First-principles data

compound & symmetry & method & remark & energy of mixing from PbTe and SnTe in the Fm-3m structure [meV/atom] \\
\hline
SnPbTe2 & P4/mmm & LDA & doubtful: it includes the strain energy of another functional's geometry & 6.380 \\